## ordered Sn0.25Si0.75O2 (space group C2/m, No. 12), shear strain of +1.5% between the [100] and [010] directions
DFT (PBE) results
direction-averaged hole mass mh (harmonic mean): 1.360 m_0
strain energy: 1.071 meV/atom
shearing stress (τ): 2.517 GPa

## ordered Hf0.5Zr0.5C (space group Imma, No. 74)
LAK results
mean density of states in a window of roughly ±0.4 eV centred on EF: 0.124 states/eV per atom

## ordered Sc0.625Al0.375N (space group P2/m, No. 10), Pm configuration, 46% heteroatomic pairs
MACE-MPA-0 (machine-learned potential) results
formation energy per atom: -1.6 eV atom⁻¹

## LuIn3 (space group Pm-3m)
PET-OMAD-S (machine-learned potential) results
polycrystalline longitudinal sound velocity: 3.095 km/s
speed of sound (shear waves, polycrystal): 1.453 km/s
Debye temperature from elastic constants: 170.7 K
experimental value: Debye temperature 151 K (single crystal, Grüneisen-Bloch fit to resistivity)

## Zr2Nb3C2N3 (space group Cm, No. 8), uniaxial [100] strain of +1.5%
PET-OMAD-S (machine-learned potential) results
strain energy: 2.274 meV/atom
uniaxial stress (+ tensile, − compressive): 4.303 GPa

## MoGeSi (space group I4mm, No. 107), +1.5% equibiaxial strain in (001)
DFT (PBEsol) results
lattice strain Δd/d0 of the (001) planes: -0.602 %

## Te2MoO9 (space group P4/mmm, No. 123)
DFT (PBE) results
density ρ: 4.875 g/cm³
average nearest-neighbour interatomic distance: 1.910 Å
cell length a: 3.831 Å
length of lattice vector c: 11.49 Å
avg. NN distance at the Te site (6 neighbors): 1.920 Å

## V2WNb2C5 (space group R-3m), -2% biaxial strain in the (0001) plane
DFT (PBEsol) results
lattice strain Δd/d0 of the (0001) planes: 1.849 %

## La2FeSnS6 (space group Fm-3m, No. 225)
DFT (PBEsol) results
density ρ: 5.156 g/cm³
average nearest-neighbour interatomic distance: 2.468 Å
cell length a: 9.400 Å
avg. NN distance at the Sn site (6 neighbors): 2.478 Å

## SrZnAsF (space group P4/nmm, No. 129), in the SrZnPF lattice
PBE+D4 results
conduction-band effective mass: 0.22 m_0

## BaNa2S2 (space group P-3m1)
HSE06@PBE results
calculated minimum vertical band gap: 4.028 eV

## ordered ZnS0.5Se0.5 (space group P-4m2, No. 115), uniaxial [100] strain of -0.5%
HSE06@PBE results
calculated bandgap energy: 2.7 eV

## ZrTa3Si4 (space group Pm, No. 6)
DFT (PBE) results
remark: doubtful: it includes the strain energy of another functional's geometry
formation energy per atom: -0.5 eV atom⁻¹

## ScAl2N3 (space group Cm, No. 8)
DFT (r2SCAN) results
calculated bandgap energy: 4.0 eV

## Mg2TiSiO6 (space group R3, No. 146)
DFT (PBE) results
direction-averaged hole mass mh (harmonic mean): 1.666 m_0

## NiAs-type SnCu, uniaxial ε_[0001] = +2.25%, ε⊥ = 0
DFT (PBEsol) results
remark: doubtful
strain energy: 5.567 meV/atom

## InGaAlN3 (space group P3m1, No. 156)
DFT (PBEsol) results
B0: 169 GPa

## TaCr3Si4 (space group R3)
DFT (PBEsol) results
cell length a: 6.566 Å
length of lattice vector c: 8.240 Å
density ρ: 7.274 g/cm³
average nearest-neighbour interatomic distance: 2.343 Å
minimum first-shell coordination distance d_min of Si: 2.299 Å
distance from Si to its farthest first-shell neighbor: 3.054 Å

## ordered Sn0.5Ge0.5S2 (space group P-3m1, No. 164)
DFT-LDA results
volume per atom: 20 A^3/atom

## WTaSe2Te2 (space group P-6m2, No. 187)
r²SCAN+D3(BJ) results
mean density of states in a window of roughly ±0.2 eV centred on EF: 0.636 states/eV per atom

## Mn3ZnC (space group Pm-3m, No. 221), spin polarization neglected
RPBE results
mean density of states in a window of roughly ±0.4 eV centred on EF: 1.540 states/eV per atom

## InAl2N3 (space group Immm, No. 71), in the GaAl2N3 lattice
DFT (PBE) results
average nearest-neighbour interatomic distance: 1.982 Å
avg. NN distance at the In site (6 neighbors): 2.154 Å

## MoRe6Co (space group P-6m2, No. 187), +3% equibiaxial strain in (11-20)
SCAN results
remark: doubtful: the average over energy may be far from the value at the Fermi level itself, and can even change the other way
mean density of states in a window of roughly ±0.2 eV centred on EF: 0.854 states/eV per atom

## CoWP (space group Pnma)
DFT (PBE) results
cell length a: 5.786 Å
b-axis lattice constant: 3.754 Å
length of lattice vector c: 6.747 Å
density ρ: 12.41 g/cm³
average nearest-neighbour interatomic distance: 2.251 Å
minimum first-shell coordination distance d_min of W: 2.382 Å

## Ca3VSe4 (space group Pm-3m, No. 221)
DFT (PBEsol) results
direction-averaged hole mass mh (harmonic mean): 2.104 m_0
modulus of rigidity (Hill average): 37.46 GPa
Young's modulus E in the Hill approximation: 92.23 GPa
Γ-point frequency of the computational cell's topmost phonon branch: 277.1 1/cm
ν_VRH: 0.231
polycrystalline longitudinal sound velocity: 4.967 km/s

## h-TiAl2, uniaxial ε_[001] = +2.25%, ε⊥ = 0
DFT (PBEsol) results
calculated bandgap energy: 0.0 eV

## Li2PdAl (space group F-43m, No. 216), in the Li2AgAl lattice
DFT (PBEsol) results
mean density of states in a window of roughly ±0.2 eV centred on EF: 0.392 states/eV per atom
average electron speed at the Fermi level: 8.196 10⁵ m/s
modulus of rigidity (Hill average): 26.10 GPa
Young's modulus E in the Hill approximation: 66.47 GPa
C11: 67.22 GPa
C12: 39.69 GPa

## AgAsF4 (space group Cmmm, No. 65)
HSE06@PBE results
calculated bandgap energy: 3.0 eV

## B2 VMn
WC results
average electron speed at the Fermi level: 4.999 10⁵ m/s

## KLaZr2Se6 (space group P4/mmm, No. 123)
DFT (r2SCAN) results
volume per atom: 28 A^3/atom

## InSb (space group Immm, No. 71), (100) in-plane biaxial strain of -1.5%, no out-of-plane cell relaxation
r²SCAN+D4 results
calculated bandgap energy: 0.0 eV
experimental value: unstrained InSb (zincblende, F-43m): band gap 0.18 eV (298 K)

## CaPbSn2O6 (space group Pmm2, No. 25), in the CaPbZr2O6 lattice
hybrid DFT (HSE06) results
calculated minimum vertical band gap: 2.977 eV